First-principles data

hybrid DFT (HSE06) predicts that SrGe2O5 (Pbam, orthorhombic) has a computed minimum direct band gap of 4.27 eV, a crystallographic density Dx of 5.62 g/cm^3 and a formation energy with respect to competing phases of 59 meV atom⁻¹.
hybrid DFT (HSE06) gives BaZn2P2 (barium zinc phosphide) (P-3m1, trigonal) a computed minimum direct band gap of 1.61 eV.
hybrid DFT (HSE06) gives CdZnGe2As4 (I-4) a computed minimum direct band gap of 0.79 eV.
hybrid DFT (HSE06) gives Li13I17 (lithium iodide) (Fmm2, orthorhombic) a computed minimum direct band gap of 2.89 eV.
hybrid DFT (HSE06) gives VO2F (Cc) a computed minimum direct band gap of 2.94 eV.
DFT (r2SCAN) gives AuInO2 (gold indium oxide) (R-3m, rhombohedral) a computed minimum direct band gap of 1.38 eV.
r²SCAN+U predicts that CuBe4CoO6 (R3m) has a computed minimum direct band gap of 2.93 eV.
hybrid DFT (HSE06) gives CaCu2GeTe4 (I-42m, tetragonal) a computed minimum direct band gap of 1.60 eV, a crystallographic density Dx of 5.09 g/cm^3 and a formation energy with respect to competing phases of 82 meV atom⁻¹.
hybrid DFT (HSE06) gives Cs4HgGa12Sb6P4 (I-42m, tetragonal) a computed minimum direct band gap of 1.48 eV.
In experiments on In2Ge2O7 (C2/m), the band gap is 4.43 eV. hybrid DFT (HSE06) predicts that thortveitite-type In2Ge2O7 (C2/m) has a computed minimum direct band gap of 3.89 eV, a crystallographic density Dx of 5.67 g/cm^3 and a formation energy with respect to competing phases of -27 meV atom⁻¹.
DFT (r2SCAN) predicts that YAlTeO6 (P312, trigonal) has a computed minimum direct band gap of 4.64 eV.
DFT (r2SCAN) gives GeClF (Pnma, orthorhombic) a computed minimum direct band gap of 4.04 eV.
r²SCAN0 gives oxygen difluoride (OF2) (Aea2, orthorhombic) a computed minimum direct band gap of 7.58 eV, a crystallographic density Dx of 1.89 g/cm^3 and a formation energy with respect to competing phases of 105 meV atom⁻¹.
PBE0 gives BaSr7Ga4Nb4O24 (P3m1) a computed minimum direct band gap of 5.62 eV, a computed electronic band gap Eg with SOC included of 5.61 eV, a crystallographic density Dx of 5.86 g/cm^3 and a formation energy with respect to competing phases of 43 meV atom⁻¹.
hybrid DFT (HSE06) predicts that Be4SeS3 (P-43m, cubic) has a computed minimum direct band gap of 3.57 eV and a computed electronic band gap Eg with SOC included of 3.49 eV.
hybrid DFT (HSE06) gives AgCuSb2Se4 (P2_1/m, monoclinic) a computed minimum direct band gap of 1.27 eV.
hybrid DFT (HSE06) predicts that CdZnO2 (cadmium zinc oxide) (P3m1, trigonal) has a computed minimum direct band gap of 1.53 eV.
hybrid DFT (HSE06) gives Ca3Mn2P4 (C2/m) a computed minimum direct band gap of 0.30 eV.
hybrid DFT (HSE06) predicts that Mg3WN4 (magnesium tungsten nitride) (Pmn2_1, orthorhombic) has a computed minimum direct band gap of 4.98 eV.
In experiments on SiC (P63mc), the density is 3.2 g/cm³ (α (6H)). In experiments on SiC (3C, F-43m), the smallest direct gap is 6.0 eV (298 K). hybrid DFT (HSE06) predicts that moissanite-6H (silicon carbide) has a computed minimum direct band gap of 4.13 eV, a crystallographic density Dx of 3.24 g/cm^3 and a formation energy with respect to competing phases of -276 meV atom⁻¹.
hybrid DFT (HSE06) predicts that Cd4BeS5 (I-4) has a computed minimum direct band gap of 2.60 eV.
hybrid DFT (HSE06) predicts that TlAlSe2 (thallium aluminum selenide) (I4/mcm, tetragonal) has a computed minimum direct band gap of 1.02 eV and a computed electronic band gap Eg with SOC included of 0.79 eV.
DFT (r2SCAN) gives BiScTeO6 (P-31c) a computed minimum direct band gap of 2.63 eV.
Measurements on LiGaO2 (orthorhombic, Pna21) find a band gap of 5.6 eV. Measurements on LiGaO2 (orthorhombic, point group mm2, Pna21) find a density of 4.187 g/cm³ (single crystal). hybrid DFT (HSE06) gives LiGaO2 (P41212) a computed minimum direct band gap of 5.12 eV, a crystallographic density Dx of 4.03 g/cm^3 and a formation energy with respect to competing phases of 12 meV atom⁻¹.